{"formula": "cubic CuTeSe", "sg": "P213", "case": "(110)-oriented surface, 8.9 Å film", "xc": "DFT-PBEsol", "surface energy [J/m2]": 0.39}
{"formula": "monoclinic Ga6N3P2As", "sg": "Pm", "case": "neutral nitrogen vacancy defect (site 3 of 3), 24-atom cell, from the pure elements", "xc": "N12", "remark": "doubtful: it includes the strain energy of another functional's geometry", "formation enthalpy [eV]": 1.77}